DFT results

With r²SCAN molecular dynamics, we obtain for the recoil ejection of O from the surface of initially clean Al(110) with 2.2 O atoms added per nm² (kick along the outward normal to the O atom, which has 3 O-Al bonds to the surface and is outermost, 0.90 nm² cell at 0 K, one trajectory after a recoil of 9.691 eV) a magnetization integrated over the atomic spheres of the O at 5.07 fs of 0.00 Bohr magnetons, a magnetization integrated over the atomic spheres of the O at 10.69 fs of 0.00 Bohr magnetons, a magnetization integrated over the atomic spheres of the O at 16.22 fs of 0.00 Bohr magnetons, a magnetization integrated over the atomic spheres of the O at 24.2 fs of 0.98 Bohr magnetons, a magnetization integrated over the atomic spheres of the O at 33.48 fs of 1.12 Bohr magnetons and a magnetization integrated over the atomic spheres of the O at 44.23 fs of 1.23 Bohr magnetons.
With r²SCAN molecular dynamics, we obtain for the recoil ejection of O from the surface of Si$_{0.5}$Ge$_{0.5}$(100)-(2×1):H, one H per dimer atom, with an added O areal density of 6.5 nm⁻² (kick along the outward normal to the O atom, which has 1 O-Ge and 1 O-Si bonds to the surface and lies 1.23 Å below the highest atom, 1.22 nm² cell at 0 K, one trajectory after a recoil of 11.4 eV) a magnetization integrated over the atomic spheres of the O at 4.67 fs of 0.00 Bohr magnetons, a magnetization integrated over the atomic spheres of the O at 9.81 fs of 0.00 Bohr magnetons, a magnetization integrated over the atomic spheres of the O at 14.9 fs of 0.50 Bohr magnetons, a magnetization integrated over the atomic spheres of the O at 22.41 fs of 0.69 Bohr magnetons, a magnetization integrated over the atomic spheres of the O at 31.24 fs of 1.10 Bohr magnetons and a magnetization integrated over the atomic spheres of the O at 44.22 fs of 1.19 Bohr magnetons.
With r²SCAN molecular dynamics, we obtain for the recoil ejection of O from the surface of fluorinated bixbyite In$_{2}$O$_{3}$(111) with 3.4 bridging F per nm² (kick along the outward normal to the O atom, which has 3 O-In bonds to the surface and lies 0.63 Å below the highest atom, 1.78 nm² cell at 0 K, one trajectory after a recoil of 6.958 eV) a magnetization integrated over the atomic spheres of the O at 5.99 fs of 0.00 Bohr magnetons, a magnetization integrated over the atomic spheres of the O at 12.8 fs of 0.00 Bohr magnetons, a magnetization integrated over the atomic spheres of the O at 20.12 fs of 0.63 Bohr magnetons, a magnetization integrated over the atomic spheres of the O at 31.84 fs of 1.22 Bohr magnetons, a magnetization integrated over the atomic spheres of the O at 46.86 fs of 1.34 Bohr magnetons and a magnetization integrated over the atomic spheres of the O at 67.73 fs of 1.43 Bohr magnetons.
With r²SCAN molecular dynamics, we obtain for the recoil ejection of O from the surface of fluorinated (001) surface of monoclinic HfO$_{2}$ with 7.6 bridging F per nm² (kick 25° from the outward normal at a random open azimuth to the O atom, which has 2 O-Hf bonds to the surface and lies 0.21 Å below the highest atom, 1.06 nm² cell at 0 K, one trajectory after a recoil of 13.11 eV) a magnetization integrated over the atomic spheres of the O at 5.13 fs of 0.00 Bohr magnetons, a magnetization integrated over the atomic spheres of the O at 10.07 fs of 0.00 Bohr magnetons, a magnetization integrated over the atomic spheres of the O at 16.87 fs of 0.72 Bohr magnetons, a magnetization integrated over the atomic spheres of the O at 25.85 fs of 1.01 Bohr magnetons, a magnetization integrated over the atomic spheres of the O at 37.25 fs of 1.14 Bohr magnetons and a magnetization integrated over the atomic spheres of the O at 51.47 fs of 1.27 Bohr magnetons.
Calculations on the recoil ejection of O from the surface of bare MgO(100) (kick 50° from the outward normal at a random open azimuth to the O atom, which has 5 O-Mg bonds to the surface and is outermost, 1.41 nm² cell at 0 K, one trajectory after a recoil of 13.41 eV) with r²SCAN molecular dynamics yield a magnetization integrated over the atomic spheres of the O at 55.8 fs of 1.01 Bohr magnetons and a magnetization integrated over the atomic spheres of the O at 67.3 fs of 1.10 Bohr magnetons.